According to DFT-r2SCAN, Al6Pt4RhNi in I4/mmm, #139 has a formation energy of -0.95 eV/atom.